Computed values

harmonic transition-state theory on rev-vdW-DF2 predicts that the reaction Ni(tmeda)Cl2* → Ni(CH3N(CH2)CH2CH2N(CH3)CH3)Cl2* + H* on Ni/Si-terminated NiSi(111) precovered with 2.6 N(CH3)2 per nm² (1.54 nm² cell, tmeda: tetramethylethylenediamine) (remark: this method missed its lab check on clean surfaces' barriers; the barrier may be too low, as DFT didn't follow the whole path; may be too fast, as any rise to the separated fragments isn't counted) has a log10 of the reaction probability per collision from the gas (300 °C, if the layer doesn't block it) of -6.1.

LDA gives (Be, Sn) co-doped layered hexagonal GaN with 12.5% Be and 12.5% Sn on the cation sites, layers held flat (stress-free, one quasi-random Ga36Be6Sn6N48 cell) (remark: not checked against measurements) a lattice constant a of 3.259 Å and a lattice constant c of 4.791 Å.

DD-PBE0 on HSE06 geometries gives an As-on-Ga antisite complexed with B replacing Ga in cubic gallium arsenide (charge +1, spin 1/2, about Cs symmetry, nucleus: As with 1 As at 2.49 Å and 3 Ga at 2.49 Å, 4.15 Å from the atom with the most spin, mean of 2 alike) a quadrupole coupling eQVzz/h of ⁷⁵As of 133 MHz and a net spin on the atom (in its Voronoi cell) of 0.079 electrons.

r²SCAN predicts that C replacing Si complexed with the Li interstitial in quartz (silica) (P3221) (in its lowest form at each charge) (remark: not checked against measurements) has a relaxation volume (charge 0) of 2.1 Å³.

HSE06 predicts that Zr replacing Hf complexed with the Cu interstitial in monoclinic hafnium oxide (P21/c) (in its lowest form at each charge) (remark: not checked against measurements) has a lowest principal value of the elastic dipole (positive if it expands the crystal) (charge -1, Fermi level at the valence band top) of 7.2 eV, a middle principal value of the elastic dipole (positive if it expands the crystal) (charge -1, Fermi level at the valence band top) of 13.2 eV and a highest principal value of the elastic dipole (positive if it expands the crystal) (charge -1, Fermi level at the valence band top) of 20.5 eV.

LAK on r2SCAN geometries gives an O atom (bonded to 4 Zn; 3.35 Å from the defect) at an O vacancy holding one H (charge +1; as H on metal; the missing O was bonded to 3 Ga; nearest metals Ga at 1.8 Å, Ga at 1.9 Å, Ga at 2.5 Å, Zn at 3.4 Å and Zn at 3.6 Å) in amorphous Ga-Zn mixed oxide with a molar Ga-to-Zn ratio of 1:2 (remark: such values missed their lab check; a learned potential made the glass; includes a lasting rearrangement of the glass; the sign means little, as η is near 1) a quadrupole coupling C_Q of ¹⁷O of 1.76 MHz.

r²SCAN gives H interstitial in an amorphous In-Zn mixed oxide (In:Zn = 5:1 by moles of metal) (charge -1, with H bonded to In at 1.79 Å, In at 2.24 Å, and 2.31 Å from the nearest O) (remark: a learned potential made the glass; this method's wavenumbers just missed their lab check) a highest harmonic wavenumber of H of 1529 cm-1 and a Bader charge of H of -0.41 e.

RPBE//rev-vdW-DF2 predicts that atomic Cl adsorbed on Al-terminated Al3Ta(110) precovered with 4.3 I per nm² (1.4 nm² cell) (remark: the same calculation in rev-vdW-DF2 missed its lab check on clean surfaces) has an adsorption energy (negative if bound) of -2.47 eV and a change in adsorption energy from the clean surface (positive if weaker) of 1.07 eV.

r2SCAN-D4/SMD//B3LYP-D4 gives the rupture of the Si–N linkage of SiF3–N(SiH3)2 (a molecular model of silicon nitride) on reaction with the F⁻ ion in water (1 further explicit water, etchant at 1 mol/L, associative path) (remark: this method missed its lab check; with so few waters the separated reactants lie too high, so the etchant seems too reactive) a Gibbs energy of the reactant complex relative to the separated reactants (25 °C) of 28.5 kJ/mol, a Gibbs energy of the first intermediate relative to the separated reactants (adduct, 25 °C) of -78.8 kJ/mol, a Gibbs energy of the second transition state relative to the separated reactants (Si-O forms, 25 °C) of -49.9 kJ/mol, a Gibbs energy of the second intermediate relative to the separated reactants (adduct, 25 °C) of -51.1 kJ/mol, a Gibbs energy of the third transition state relative to the separated reactants (H transfer, 25 °C) of -17.1 kJ/mol and a Gibbs energy of the third intermediate relative to the separated reactants (adduct, 25 °C) of -68.9 kJ/mol.

HISS predicts that B replacing Be in wurtzite beryllium oxide (net spin 0 μB at charge -3 and 1 μB at charge -4, in a metastable form at charge -3) (remark: the same atoms are lower as another defect; an unsure charge correction) has a mass-weighted displacement ΔQ between the charge states (-3/-4) of 2.10 amu^½ Å and a largest displacement of an atom between the charge states (-3/-4) of 0.52 Å.

optB88-vdW on rev-vdW-DF2 geometries predicts that an ordered monolayer of the sulfonic acid C12H26O3S (R-SO3H → RSO3* + H*, R = dodecyl, H* on a surface anion) on bare RuO2(110) (3.4 molecules per nm², 2 per cell) (remark: not checked against measurements; r2SCAN+rVV10's magnetism here may be an artefact; without spin, though the layer may be magnetic) has a reaction energy per molecule (from the uncoated surface and the gas, negative if favourable) of -4.00 eV.

r2SCAN+rVV10 gives the etch step (*N)SiF3 + CF4(g) → *N(CF3) + SiF4(g) (CF4 breaking the last Si-N back bond; once the site has reacted with 2 HF) on amorphous Si3N4 with 4.3 × 10¹⁴ F/cm² and 4.3 × 10¹⁴ NH/cm² (at the Si that starts bonded to F at 1.57, F at 1.58, F at 1.58 and N at 1.67 Å, whose 1.67 Å bond breaks, 1.16 nm² cell) (remark: one patch of a glass that a learned potential made; one site of one small amorphous model; the surface is metastable, as it has a lower form) a highest occupied level of the slab (before the step, relative to vacuum) of -6.19 eV and a lowest unoccupied level of the slab (before the step, relative to vacuum) of -1.97 eV.

harmonic transition-state theory on RPBE//rev-vdW-DF2 predicts that the elementary step CHCCHCHO* + * → CHCCHCO* + H* on Rh(100) has a log10 of the forward rate constant in s⁻¹ (200 °C) of 11.0, a log10 of the forward rate constant in s⁻¹ (300 °C) of 11.5, a log10 of the forward rate constant in s⁻¹ (400 °C) of 11.9 and a log10 of the backward rate constant in s⁻¹ (300 °C, per site at unit coverages) of 8.0.

r2SCAN ΔSCF on r2SCAN+rVV10 geometries predicts that a surface N atom (bonded to 5 Ta, and to Mo of the adsorbate; 0.6 Å below the adsorbate-free surface's top heavy atom) beside the adsorbed product of the step MoO2Cl2 → MoO2Cl* + Cl* on distorted cubic TaN(100) without adsorbates (coverage 0.65 per nm²) (remark: its lab check passed, but had no case like this; the thin slab distorts; the surface is metastable, as it has a lower form; the program warned about the relaxation's electronic state; the slab is probably too thin, so it may be 0.4 eV off; the product may have lower forms) has a core-level N 1s binding energy (from the Fermi level, calibrated to one measured line) of 397.48 eV, a core-level N 1s binding-energy shift (relative to the substrate's own line) of -0.94 eV, an initial-state part of the N 1s shift (relative to the substrate's own line) of -0.90 eV and a final-state (screening) part of the N 1s shift (relative to the substrate's own line) of -0.04 eV.

r2SCAN with HSE06 band edges predicts that Au replacing Al in ScAl7N8 (Cm) (an ordered alloy, on the 2a site with 4 N neighbours at a mean 1.91 Å, in the growth that favours it most, with chemical potentials relative to the elements of 0 eV for Au and -2.23 eV for Al) (remark: the host itself is unstable; the chemical potentials are unsure; an unsure finite-size correction; not checked against measurements) has a formation energy with Fermi level at valence band top (charge +4) of 4.20 eV and a formation energy with Fermi level at valence band top (charge -4) of 21.80 eV.

r²SCAN predicts that an O atom (bonded to 2 In and 2 Zn; 3.34 Å from the defect) at an O vacancy (charge 0; the missing O was bonded to 3 In and 1 Zn; nearest metals In at 1.7 Å, In at 2.2 Å, Zn at 2.3 Å, In at 2.7 Å and Zn at 3.4 Å) in amorphous In-Zn mixed oxide with a molar In-to-Zn ratio of 2:1 (remark: not checked against measurements; a learned potential made the glass; it may ionize in a larger cell; with the core hole its sign may differ) has an initial-state O 1s binding-energy shift (relative to its element's mean in the defect-free film) of -0.11 eV and an initial-state O 1s binding-energy shift (relative to the same atom without the defect) of 0.04 eV.

ωB97X-D3(BJ) predicts that gaseous LaCl2(NiPr2) (name: dichloro(diisopropylamido)lanthanum) has a La-Cl distance (center to ligand) of 2.646 Å, a La-N distance of 2.257 Å, a Cl-La-Cl angle of 128 degrees, a smallest Cl-La-N angle of 115 degrees and a largest Cl-La-N angle of 116 degrees.

r²SCAN predicts that Pb on Al's site in zinc-blende AlP (F-43m) has a unpaired electrons (charge +1) of 0.0 and a unpaired electrons (charge 0) of 1.

RPBE//r2SCAN+rVV10 predicts that the reaction CH3* → CH2* + H* (decomposition of an adsorbed fragment; the group's H moves to a surface Si atom that is bonded to its site, and its C atom bonds to a surface Si atom that is bonded to its site) at neighbouring atoms of two dimers in one row (Si-CH3 and Si-H) on Si(001)-2×1, otherwise clean (2.36 nm² cell) (remark: r2SCAN+rVV10 missed its lab check on barriers; a state with two lone dangling bonds may have a lower, spin-polarized form) has an activation barrier of 1.82 eV and a reverse barrier of 1.41 eV.

r2SCAN+rVV10 with PBEsol's Born charges and ε∞ gives a perovskite cell of 8 SrTiO3 units with co-substitution of 2 Sr by Ba and 2 Ti by Hf (one quasi-random cell, stress-free, space group Cc, pseudocubic axes a ≤ b ≤ c, single domain at 0 K and fixed strain) (remark: this method missed its lab check; the cell is polar, so this may be a frozen ferroelectric's response; omits the quantum motion that keeps real SrTiO3 non-polar) a mean static permittivity of 72.2, a static permittivity along a of 86.1, a static permittivity along b of 86.1 and a static permittivity along c of 44.5.

HSE06 gives H interstitial near the SiO2–Si(001) interface (0.5 Å into the Si from interface 1, bonded to 1 O at charge +1, bonded to 1 Si at charge -1) (remark: one site in one model; its depth differs with its charge; this method missed its lab check) a transition level above valence band of Si (+1/0) of 0.66 eV, a transition level below conduction band of Si (+1/0) of 0.47 eV, a transition level above valence band of amorphous SiO2 (+1/0) of 4.26 eV, a transition level below conduction band of amorphous SiO2 (+1/0) of 3.22 eV, a transition level above valence band of Si (0/-1) of 0.84 eV and a transition level below conduction band of Si (0/-1) of 0.28 eV.

a mean-field microkinetic model on RPBE//rev-vdW-DF2 (worse than guessing on published processes) gives thermal ALD of CoSi2 with dicarbonyl(cyclopentadienyl)cobalt(I), Si2Cl6 and H2 dosed in that order onto the (110) face of CoSi2 terminated by both cobalt and silicon (doses: 10 Pa for 2 s then 100 Pa for 10 s then 100 Pa for 10 s, with 5 s purges) (remark: this model missed its lab check; the precursor already loosens a ligand as it lands; the model has no sink for the precursor's carbon, so any that stays limits growth; self-limited growth, off the film's composition, with solid C favoured) a net Co growth per cycle (300 °C) of 0.36 atoms/nm² and a net Si growth per cycle (300 °C) of 0.00 atoms/nm².

ωB97X-D3(BJ) gives an intermediate of the gas-phase ligand exchange HfI4 + TiCl4 → HfClI3 + TiCl3I (singlet, with both the old and the new bonds) an entropy at 298 K and 1 bar relative to the separated reactants of -151.4 J/(mol K) and a total Hirshfeld charge on the first reactant's atoms of 0.08 e.

r2SCAN+rVV10 predicts that a rocksalt (RS) AlN supercell with 12.5 substitutional Ca atoms per 100 cation sites and 4.17 compensating vacancies per 100 N sites (stress-free, one quasi-random Al42Ca6N46 cell) has a volume per cation site of 18.08 Å³.